We ran HSE06 on Zn-site Ta in ilmenite-type ZnGeO3 (R-3) (1 out of 8) (remark: doubtful: it includes the strain energy of another functional's geometry) and found that its substitution energy is 1.9 eV. We ran r2SCAN on Mo-site Re in MoWTaTi (F-43m) (1 out of 8) and found that its substitution energy is -0.8 eV. When Pd-site Ni in Pd2Ca2Sr (P4/mbm) (1 out of 12) is calculated with PET-OMat-S (machine-learned potential), the substitution energy is 1.4 eV. When F substituting for O (site 3 of 6) in BaV3O8 (P21/m) (1 in 32) is calculated with HSE06, the substitution energy is 0.0 eV.